Calculated properties

1. Tm2Mo3Si4 (P21/c, No. 14): r²SCAN modulus of rigidity (G) 109 GPa, Young's modulus (Y) 269 GPa, Poisson ratio (ν) 0.24, D_calc 8.32 g/cm³, modulus of hydrostatic compression 171 GPa, elastic anisotropy index Aᵁ 0.08
2. PdPtCu4 (Cmcm, No. 63): r²SCAN ε1 at 633 nm -9.4, imaginary permittivity ε″ at 633 nm 20